First-principles data

| compound | space group | system | method | remark | result |
|---|---|---|---|---|---|
| ScAl7N8 | Cm | Y on Al's site, an ordered alloy, on the 2a site with 4 N neighbours at a mean 1.91 Å | HSE06 | this charge state isn't settled | nearest-neighbour distance dNN of Y (neighbour: N), charge 0 2.17 Å; Y dopant offset from the lattice site at q = 0 0.06 Å |
| Al₇BN₈ | Cm, monoclinic | Y at the Al position (Y_Al), ordered alloy, Wyckoff position 4b, coordinated by 4 N at an average distance of 1.90 Å | r²SCAN | - | nearest-neighbour distance dNN of Y (neighbour: N), charge -1 2.18 Å; Y dopant offset from the lattice site at q = -1 0.12 Å; nearest-neighbour distance dNN of Y (neighbour: N), charge -2 2.18 Å; Y dopant offset from the lattice site at q = -2 0.12 Å |